Computed values

Task: estimate the r²SCAN result for the Cu/HfN/Cu trilayer of fcc Cu(111) and rock-salt HfN(001), the HfN being 4 atomic planes thick (bottom to top, 15:8:15 surface-cell matching, strain up to 1.8%, close-packed rows parallel, leads aligned) (remark: an idealized interface).
Answer: net Bader charge per area of the lower Cu -3.0 e/nm², net Bader charge per area of the HfN 6.0 e/nm² and net Bader charge per area of the upper Cu -3.0 e/nm²

Q: What does r²SCAN give for the fcc Cu(001) / Ni-terminated CsCl-type NiAl(001) junction (written bottom/top, 5:4 surface unit cells matched, mismatch strain up to 0.7%, each crystal twisted by 27° from the previous one (close-packed rows)) (remark: an idealized interface)?
A: The net Bader charge per area of the lower Cu is 0.2 e/nm² and the net Bader charge per area of the upper NiAl is -0.2 e/nm².